[WC] NbTi2Si2Ge in P2/m: density of electronic states g(E) within roughly 0.2 eV on either side of the Fermi level = 0.543 states/eV per atom
[DFT (PBE)] CoNiGeSi in P2_1, biaxially strained by +2% in the (001) plane: density of electronic states g(E) within roughly 0.2 eV on either side of the Fermi level = 0.470 states/eV per atom
[SCAN] NbSe2, two-dimensional crystal, +1% uniaxial strain along the shortest lattice vector: density of electronic states g(E) within roughly 0.2 eV on either side of the Fermi level = 0.891 states/eV per atom
[AM05] δ-WN in P-6m2: density of electronic states g(E) within roughly 0.2 eV on either side of the Fermi level = 0.514 states/eV per atom, average electron speed at the Fermi level = 7.054 10⁵ m/s
[DFT (r2SCAN)] CaCuSi in P-62m: density of electronic states g(E) within roughly 0.2 eV on either side of the Fermi level = 0.466 states/eV per atom
[DFT (r2SCAN)] β-WP2: density of electronic states g(E) within roughly 0.2 eV on either side of the Fermi level = 0.168 states/eV per atom, relative energy vs. the C2/m polymorph = -21.39 meV atom⁻¹
[TPSS] Ru3Co in Immm: density of electronic states g(E) within roughly 0.2 eV on either side of the Fermi level = 1.377 states/eV per atom, average electron speed at the Fermi level = 2.816 10⁵ m/s, spin polarization near E_F = -21.96 %, highest spin magnetic moment among all atomic sites = 0.994 μB
[DFT (LDA)] Li5MoNAs2 in P4/mmm: density of electronic states g(E) within roughly 0.2 eV on either side of the Fermi level = 0.363 states/eV per atom
[optB88-vdW] MoReS2Te2 in P-6m2: density of electronic states g(E) within roughly 0.2 eV on either side of the Fermi level = 0.305 states/eV per atom
[BLYP] CsMn2B2 in I4/mmm, on the lattice of CsMn2P2: density of electronic states g(E) within roughly 0.2 eV on either side of the Fermi level = 0.508 states/eV per atom, spin polarization near E_F = 11.75 %, highest spin magnetic moment among all atomic sites = 1.956 μB
[DFT (PBE)] CrTiZrN3 in Imm2, +2% biaxial strain in the (001) plane, other dimensions held: density of electronic states g(E) within roughly 0.2 eV on either side of the Fermi level = 0.356 states/eV per atom, spin polarization near E_F = -19.64 %, highest spin magnetic moment among all atomic sites = 2.241 μB, E_strained − E_unstrained = 13.88 meV atom⁻¹, ⟨σ_∥⟩ (tension positive) = 10.53 GPa
[DFT (LDA)] SrNbO3 in P4/mbm, +0.8% axial strain in the [001] direction: density of electronic states g(E) within roughly 0.2 eV on either side of the Fermi level = 0.248 states/eV per atom, E_strained − E_unstrained = 0.740 meV atom⁻¹, uniaxial tensile stress (negative in compression) = 2.291 GPa
[optB88-vdW] SnPbZrNbO6 in Imm2, +3% axial strain in the [100] direction: density of electronic states g(E) within roughly 0.2 eV on either side of the Fermi level = 0.256 states/eV per atom
[rev-vdW-DF2] GeTaCSn in P3m1: density of electronic states g(E) within roughly 0.2 eV on either side of the Fermi level = 0.491 states/eV per atom
[DFT (r2SCAN)] B2 TiRu in Pm-3m, at 7.5 GPa: density of electronic states g(E) within roughly 0.2 eV on either side of the Fermi level = 0.224 states/eV per atom, average electron speed at the Fermi level = 7.732 10⁵ m/s
[DFT (r2SCAN)] CuTe, two-dimensional crystal (remark: doubtful): density of electronic states g(E) within roughly 0.2 eV on either side of the Fermi level = 0.304 states/eV per atom
[DFT (LDA)] Ge2MnSe4, two-dimensional crystal: density of electronic states g(E) within roughly 0.2 eV on either side of the Fermi level = 0.365 states/eV per atom, spin polarization near E_F = -66.94 %, highest spin magnetic moment among all atomic sites = 2.608 μB
[WC] AgTaW2 in Cmm2: density of electronic states g(E) within roughly 0.2 eV on either side of the Fermi level = 0.587 states/eV per atom, average electron speed at the Fermi level = 4.938 10⁵ m/s
[rVV10] Fe4Co3Ni in I4/mmm, biaxially strained by +2.4% in the (100) plane: density of electronic states g(E) within roughly 0.2 eV on either side of the Fermi level = 1.095 states/eV per atom, spin polarization near E_F = -72.31 %, highest spin magnetic moment among all atomic sites = 2.765 μB
[DFT (r2SCAN)] NaCl-type ScS: density of electronic states g(E) within roughly 0.2 eV on either side of the Fermi level = 0.521 states/eV per atom, average electron speed at the Fermi level = 7.471 10⁵ m/s, Voigt–Reuss–Hill shear modulus = 58.09 GPa, E_VRH = 147.4 GPa, elastic stiffness coefficient c11 = 253.8 GPa, elastic stiffness coefficient c12 = 32.30 GPa
[DFT (PBEsol)] AgAl in P-6m2, +0.8% axial strain in the [0001] direction: density of electronic states g(E) within roughly 0.2 eV on either side of the Fermi level = 0.260 states/eV per atom, average electron speed at the Fermi level = 9.828 10⁵ m/s, uniaxial tensile stress (negative in compression) = 1.137 GPa
[DFT (PBEsol)] Zn3SSe2 in P-3m1, at 3 GPa: density of electronic states g(E) within roughly 0.2 eV on either side of the Fermi level = 0.229 states/eV per atom
[DFT (r2SCAN)] MoZrN2 in Pnnm: density of electronic states g(E) within roughly 0.2 eV on either side of the Fermi level = 0.446 states/eV per atom
[DFT (PBEsol)] Co2NiCu in P-6m2: density of electronic states g(E) within roughly 0.2 eV on either side of the Fermi level = 0.948 states/eV per atom, average electron speed at the Fermi level = 3.109 10⁵ m/s, spin polarization near E_F = -64.68 %, highest spin magnetic moment among all atomic sites = 1.715 μB
[PBE+D3(BJ)] HgPbSe2 in P4/mmm: density of electronic states g(E) within roughly 0.2 eV on either side of the Fermi level = 0.248 states/eV per atom, average electron speed at the Fermi level = 6.900 10⁵ m/s
[PBE+SOC] Ce3Ga in Pm-3m: density of electronic states g(E) within roughly 0.2 eV on either side of the Fermi level = 2.876 states/eV per atom, average electron speed at the Fermi level = 1.395 10⁵ m/s
[DFT (PBEsol)] AuBiSe4 in P2/m: density of electronic states g(E) within roughly 0.2 eV on either side of the Fermi level = 0.186 states/eV per atom
[DFT (PBE)] Zr4ZnGeC2 in P-6m2, +2.4% uniaxial strain along [11-20], other dimensions held: density of electronic states g(E) within roughly 0.2 eV on either side of the Fermi level = 0.558 states/eV per atom, E_strained − E_unstrained = 6.179 meV atom⁻¹, uniaxial tensile stress (negative in compression) = 5.182 GPa
[vdW-DF] KLaCo2O6 in P4/mmm: density of electronic states g(E) within roughly 0.2 eV on either side of the Fermi level = 0.686 states/eV per atom, spin polarization near E_F = -72.95 %, highest spin magnetic moment among all atomic sites = 1.684 μB
[DFT (PBE)] Ba2HfZrTe6 in P-3m1, at 3 GPa: density of electronic states g(E) within roughly 0.2 eV on either side of the Fermi level = 0.388 states/eV per atom
[DFT (PBEsol)] CuAl3 in C2/m: density of electronic states g(E) within roughly 0.2 eV on either side of the Fermi level = 0.348 states/eV per atom
[DFT (PBE)] Ta2PbSiGe4 in P-42m, biaxially strained by +1% in the (001) plane: density of electronic states g(E) within roughly 0.2 eV on either side of the Fermi level = 0.682 states/eV per atom, E_strained − E_unstrained = 0.682 meV atom⁻¹, ⟨σ_∥⟩ (tension positive) = 0.399 GPa